First-principles data

With r²SCAN, we obtain for 3C-SiC (F-43m) with Ga on 3.12% of the Si sites (1.5×10²¹ cm⁻³) (periodic array of neutral dopants, at the undoped r2SCAN lattice, no spin-orbit coupling) (remark: the same calculation in HSE06 missed its lab check) a theoretical change in the gap between the host-like VBM and CBM on doping of -0.025 eV.

With r2SCAN+rVV10, we obtain for a rearranged m-HfO2(001) slab with HCl adsorbed on the bare surface at an areal density of 11.4 nm⁻² (surface unit cell of 1.05 nm²) (remark: a rebuilt layer, which a real surface needn't reach; from a provisional projection) an average ICOHP of uncleaved hafnium–oxygen back bonds before the surface is modified (raised surface Hf with 4 added Cl attached) of -7.50 eV and a bond-averaged ICOHP after modification between a lifted surface Hf bound to 4 added Cl and the O neighbours to which it is still back-bonded of -3.76 eV.

With DD-RSH-CAM + a hydrogenic model with r2SCAN's band mass, we obtain for the point defect Nb_Mo in rhombohedral molybdenum(IV) sulfide (remark: less sure for a partly filled d or f shell; this method missed its lab check) an acceptor ionization energy (0/1-) of 0.08 eV and an acceptor level (0/1-) below E_c of 1.30 eV.

Calculations on a full inhibitor layer of methanesulfonic acid (bound by MeSO3H → CH3SO3* + ½ H2) on Ru(0001) (clean surface) (1.57 nm² supercell, coverage of 5.7 molecules/nm²) with RPBE//r2SCAN+rVV10 (remark: r2SCAN+rVV10 missed its lab check on layers' densities and losses) yield a layer-averaged reaction energy per molecule of -0.15 eV and a reaction energy of putting back the most weakly held molecule of 1.00 eV.

With transition-state theory on r2SCAN+rVV10, we obtain for one He atom in borophosphosilicate glass with three B and two P to 14 Si (modelled as Si28B6P4O75) (at one cell's bottleneck, in a ring of 7 Si, 1 B, 3 P and 11 O atoms, centred 2.42 Å from the nearest atom of the undisturbed glass, closest contact He to O 2.48 Å) (remark: not checked against measurements; the glass is a bond-switching model; uncertain by an order of magnitude or more; a real film may be far more permeable) a log10(P in mol/m/s/Pa) for the given cell, dilute-gas regime, 25 °C of -14.9, a log10(P in mol/m/s/Pa) for the given cell, dilute-gas regime, 200 °C of -14.1, a log10(P in mol/m/s/Pa) for the given cell, dilute-gas regime, 400 °C of -13.7 and a log10(P in mol/m/s/Pa) for the given cell, dilute-gas regime, 900 °C of -13.2.

With HSE06//r2SCAN+rVV10, we obtain for the removal of one surface atom as InF3(g) on F-adsorbed InP(110) (θ = 16.3 F/nm², initially adsorbate-free surface) (surface unit cell of 1.47 nm²) (remark: not checked against measurements; a rebuilt layer, which a real surface needn't reach; an upper bound) a lowest-energy removal cost among the sites examined, any ligands taken off the surface of 2.92 eV.

With HSE06//r2SCAN+rVV10, we obtain for the removal of one surface atom as SiF4(g) on β-Si3N4(0001) slab first terminated by 6.0 F and 6.0 NH per nm², now with 3 additional F in place of each of 2.0 N per nm² (surface unit cell of 1.50 nm²) (remark: not checked against measurements; a rebuilt layer, which a real surface needn't reach; an upper bound) a lowest-energy removal cost among the sites examined, any ligands taken off the surface of 3.39 eV.

With r²SCAN, we obtain for interstitial Ga in Si2N2O in Cmc21 (in the lowest form on its migration path) (remark: not checked against measurements) a relaxation volume in charge state +1 with the Fermi level at the valence band maximum of 8.0 Å3 and a trace of the relaxation volume tensor for q = +1, E_F at the CBM of 18.6 Å3.

Calculations on the gas-phase dissociative ionization e⁻ + SnMe2(CF3) → SnMe2 + CF3⁺ + 2 e⁻ with r2SCAN-D4//ωB97X-D3(BJ) (remark: not checked against measurements) yield a thermodynamic threshold (T = 0 K) of 10.81 eV.

Calculations on an O atom (bonded to 2 In and 1 Ga at 1.83 to 2.14 Å) in a-InGaO (In:Ga = 1:1) (quenched sample no. 1, free of defects) with HSE06 on r2SCAN geometries (remark: such values missed their lab check; a learned potential made the glass) yield a C_Q(¹⁷O) of 5.23 MHz.

Calculations on Si migration by the interstitial mechanism in Mo2N in I41/amd with optB86b-vdW on r2SCAN geometries (remark: not checked against measurements; the host's order may not be its lowest; the perfect host can distort, which makes this less sure; a lower, rearranged form of the interstitial may be missing; a lower, disordered structure isn't counted) yield a migration barrier within the (001) plane of 1.70 eV, a migration barrier in all three dimensions of 2.15 eV and a dissolution energy of Si at the rate-limiting saddle point (reference: bulk silicon) of 4.92 eV.

Calculations on gas-phase elimination of atomic chlorine from NbO2Cl⁺ yielding NbO2⁺ with ωB97M-V//ωB97X-D3(BJ) (remark: not checked against measurements) yield a ΔE of dissociation at 0 K of 1.81 eV.

With RPBE, we obtain for the point defect W_Ti in alpha-titanium (remark: the same calculation in PBEsol missed its lab check) an algebraically smallest eigenvalue of P_ij, the elastic dipole tensor (positive if the crystal expands) of -3.7 eV, an intermediate principal elastic dipole component (sign convention: positive = expansive) of -1.0 eV and an elastic dipole tensor, max. principal value (> 0 for expansion) of -0.1 eV.

Calculations on Si-for-Ti substitution at the (131) twin boundary of C54-TiSi2 (solute coverage 1.37 nm⁻², axes a < b < c) with LAK + Landauer transport (remark: the same calculation in r2SCAN missed its lab check on pure metals' clean boundaries; may not be converged) yield a ΔRA relative to the clean boundary of -0.13 fΩ m², an area-specific resistance of 1.78 fΩ m², a mean probability of electron backscattering at the interface of 52.8 % and a Landauer conductance per unit area of 0.2966 ×10¹⁵ S/m².

With rev-vdW-DF2, we obtain for substitutional Si on one Al site 5.8 Å below the Al-terminated RuAl(100) surface a height of the silicon atom over the uppermost atoms of the pristine surface of -5.80 Å, a Si off-centering distance of 0.01 Å, a d_min(Si–Ru) of 2.53 Å, a d_min(Si–Al) of 2.98 Å, a Si Bader charge of 0.61 e and a maximum displacement of the host atoms of 0.06 Å.

Calculations on the reaction OH* + iPrOH → OiPr* + H2O (iPrOH = isopropanol) on model SiOCH: methylated a-SiO2, 2.8 Si-CH3 nm⁻², 1.4 OH nm⁻² (1.45 nm² surface unit cell) with ωB97M-V//r2SCAN+rVV10 (remark: r2SCAN+rVV10 missed its lab check on barriers; one patch of a glass that a learned potential made; the slab may have a lower form) yield an activation barrier relative to the adsorbed state of 1.40 eV and a TS energy relative to separated reactants of 0.55 eV.

Calculations on a 5-layer stack of WS2 in AbA CaC AbA BaB AbA stacking (stacking notation starts at the bottom, capitals mark anions) with HSE06 on r2SCAN+rVV10 geometries (remark: not checked against measurements) yield a CBM energy at the K point referenced to the top-surface vacuum level of -3.853 eV, a layer 1 contribution to the CBM (layers counted from the bottom) of 0.00 %, a layer 2 contribution to the CBM (layers counted from the bottom) of 100 %, a layer 3 contribution to the CBM (layers counted from the bottom) of 0.00 %, a layer 4 contribution to the CBM (layers counted from the bottom) of 0.00 % and a layer 5 contribution to the CBM (layers counted from the bottom) of 0.00 %.

Calculations on an O vacancy (charge +1; the missing O was bonded to 2 Ga and 1 Zn; nearest metals Ga at 1.8 Å, Ga at 2.1 Å, Zn at 2.4 Å, Ga at 2.8 Å and Ga at 3.2 Å) in a-GaZnO (Ga:Zn = 5:1) with LAK on r2SCAN geometries (remark: not checked against measurements; a learned potential made the glass; this form is never the stable one in HSE06) yield a root-mean-square width of the entire electron spin resonance spectrum arising from indium, gallium and hydrogen hyperfine interactions of 101.6 mT, an rms width of the whole ESR spectrum from In, Ga and H hyperfine coupling with the dominant nucleus omitted of 11.2 mT and a spin participation ratio (as a fraction of a cell of about 170 atoms) of 0.041.

Calculations on the process ZnBr2(g) + e⁻ → ZnBr(g) + Br⁺(g) + 2e⁻ with B2GP-PLYP-D3(BJ)//ωB97X-D3(BJ) (remark: not checked against measurements) yield a thermodynamic threshold (T = 0 K) of 15.44 eV.

With B2GP-PLYP-D3(BJ)//ωB97X-D3(BJ), we obtain for gaseous RuO2(OH) (name: hydroxodioxoruthenium) (remark: not checked against measurements) an adiabatic ionization energy (AIE) of 9.62 eV, a vertical electron affinity of 2.18 eV and an EA_ad of 2.66 eV.

With r²SCAN, we obtain for the Mo_W–V_Se complex in 2H-tungsten diselenide in P63/mmc, hexagonal (2H polytype, experimental lattice constants, charge state 0) (remark: such values missed their lab check, which had only other elements) an initial-state E_B(defective) − E_B(pristine) for Se 3d, averaged over 2 atoms 4.1 Å from the defect center of 0.01 eV, an initial-state E_B(defective) − E_B(pristine) for Se 3d, averaged over 2 atoms 4.2 Å from the defect center of 0.09 eV, an initial-state E_B(defective) − E_B(pristine) for W 4f, averaged over 2 atoms 4.2 Å from the defect center of -0.01 eV and an initial-state E_B(defective) − E_B(pristine) for Se 3d, averaged over 2 atoms 4.8 Å from the defect center of 0.10 eV.

With HSE06, we obtain for the point defect Ir_Al in aluminum nitride (remark: spin-orbit coupling matters here, and is left out; less sure for a partly filled d or f shell; the host's gap may be too narrow) a double acceptor level (1-/2-) above E_v of 4.31 eV, a double acceptor level (1-/2-) below E_c of 1.28 eV, a triple acceptor level (2-/3-) above E_v of 5.06 eV and a triple acceptor level (2-/3-) below E_c of 0.54 eV.

With r²SCAN, we obtain for Lu/Ta-codoped Hf0.5Zr0.5O2 in the antipolar Pbca phase, 12.5 cation% Lu and 12.5 cation% Ta (stress-free, Hf12Zr12Lu4Ta4O64 SQS supercell, one configuration) (remark: not checked against measurements) a theoretical energy gap (counting any defect levels) of 3.9 eV.

With rev-vdW-DF2, we obtain for an ordered monolayer of the alcohol C12H26O (R-OH → RO* + ½ H2, R = dodecyl) on adsorbate-free W(110) surface (packing density 3.54 molecules/nm², 1 per supercell) (remark: this kind of calculation missed its lab check) a d_SAM (top uncoated-surface atom to top adsorbate atom, excl. H) of 11.2 Å.

Calculations on an In atom (neighbours O at 2.02, 2.03, 2.05, 2.21 and 2.44 Å; nearest metal Ga at 3.14 Å; 4.86 Å from the defect) at an O vacancy (charge +1; the missing O was bonded to 2 In and 2 Ga; nearest metals Ga at 1.9 Å, In at 2.1 Å, Ga at 2.5 Å, In at 2.6 Å and Ga at 3.4 Å) in amorphous InGaZnO4 of low density (5.53 g/cm³) with LAK on r2SCAN geometries (remark: a learned potential made the glass; this form is never the stable one in HSE06) yield an integrated s spin density within the atom's PAW sphere of 0.004 electrons, a p-projected spin density integrated over the atomic PAW sphere of 0.003 electrons and a d contribution to the atomic spin moment inside the PAW sphere of 0.000 electrons.

With r²SCAN, we obtain for 211 MAX phase Ti2AlC (crystal structure from r2SCAN) a ρλ along the a axis at constant λ of 12.4 ×10⁻¹⁶ Ω m², a (ρ₀λ)_c, constant mean free path of 51.4 ×10⁻¹⁶ Ω m² and a resistivity scaling figure of merit ρλ (constant-λ approximation, from orientation-averaged σ) of 16.6 ×10⁻¹⁶ Ω m².

Calculations on polar orthorhombic (Pca21) HfO2 with Pb on 6.25% of the cation sites and compensating vacancies on 3.12% of the O sites (stress-free, Hf30Pb2O62 SQS supercell, one configuration) with HSE06 (remark: not checked against measurements) yield a tr(ε_∞)/3 of 4.53.

With LC-ωPBE-D3(BJ)/SMD//B3LYP-D4, we obtain for the aqueous cleavage of the Si-O bond of Si(OH)3-OCH3 (a cluster model of deposited SiO2) by HF (associative attack at 1 molar etchant, with 3 more water molecules included explicitly) (remark: this method missed its lab check) a complexation free energy at 25 °C (reactant complex minus separated reactants) of 15.4 kJ/mol, a Gibbs free energy change at 25 °C from the separated reactants to transition state 1 (Si-F bond-forming step) of 68.1 kJ/mol, a ΔG of the first intermediate (adduct) vs. separated reactants at 25 °C of 39.5 kJ/mol, a TS2 free energy vs. free reactants (2 H transfers, 25 °C) of 45.2 kJ/mol, a free energy of intermediate 2 (an adduct) with respect to the isolated reactants at 25 °C of 21.7 kJ/mol and a ΔG‡ for Si-O bond cleavage via TS3 measured from the separated reactants at 25 °C of 26.4 kJ/mol.

With ωB97M-V/SMD//B3LYP-D4 with no outer waters, we obtain for [Au(SO4)(H2O)]⁻ in aqueous solution (linear, singlet, ligand bound by 1 sulfuryl O; ligand, in any protonation state: sulfate) a Wiberg bond order from Au to the ligand's sulfuryl O of 0.40 and a Wiberg bond order between Au and coordinated water of 0.29.

Calculations on monoclinic (P21/c) Hf0.5Zr0.5O2 with Nb on 12.5% of cation sites and N on 6.25% of anion sites (stress-free, Hf14Zr14Nb4O60N4 SQS supercell, one configuration) with r2SCAN+rVV10 yield a mean static dielectric constant at fixed strain of 20.7, a smallest principal static relative permittivity, strain-clamped of 16.4, an intermediate principal static dielectric constant (strain-clamped) of 22.3 and a largest principal static ε_r at constant strain of 23.5.

Calculations on the point defect Y_Ti in anatase titania (charge +1, spin 1, about D2d symmetry, nucleus: Y with 6 O at 2.14 to 2.33 Å, part of the defect, 2.33 Å from the atom with the most spin) with r2SCAN on HSE06 geometries (remark: a lower, rearranged state exists; the isotropic part lacks core polarization) yield an isotropic hyperfine constant a of yttrium-89 of 5.24 MHz and a ⁸⁹Y uniaxial hyperfine constant (A∥ − a_iso)/2 of 0.36 MHz.

Calculations on a surface Cu atom (bonded to 9 Cu, and to Cl and Mo of the adsorbate; level with the adsorbate-free surface's top heavy atom; one of 2 alike) beside reacted MoOCl4 (split into Cl3MoO (on Cu) and Cl (on Cu)) on bare Cu(111) slab (surface concentration Γ = 1.14 nm⁻²) with RPBE ΔSCF on r2SCAN+rVV10 geometries (remark: its lab check passed, but had no case like this; other products may be lower) yield a Cu 2p3/2 core-level binding energy relative to E_F (calibrated against one experimental peak) of 932.60 eV and a binding energy offset of the copper 2p3/2 photoemission peak from the substrate's own peak of -0.21 eV.